With HSE06, we obtain for SnGeSeTe (R3m) a theoretical minimum direct band gap of 0.697 eV.
With PBE, we obtain for neutral Cu_i in MgMnS2 (Pm) (32-atom cell) (remark: doubtful) a net spin magnetic moment per cell of 0.139 μ_B and a maximum local spin moment of 4.132 μ_B.